{"formula": "film of a-Zn₀.₉Y₀.₁O₁.₀₅ on InAlAs₂", "xc": "r2SCAN with hybrid band edges", "remark": "a learned potential made the glass; this method failed its lab check", "conduction-band offset ΔEc (Zn₀.₉Y₀.₁O₁.₀₅ relative to InAlAs₂) [eV]": -0.605, "valence-band offset ΔEv (barrier for holes) [eV]": 2.457}
{"formula": "Ta₂O₅(111) (B-type pentoxide type) with an Au(111) overlayer", "observed": "Au on Ta2O5: Schottky barrier for electrons = 1.6 eV (film, 298 K, gas-anodized oxide, Schottky emission)", "xc": "r2SCAN+rVV10 with HSE06 band edges", "Ec − EF at the interface [eV]": 1.72}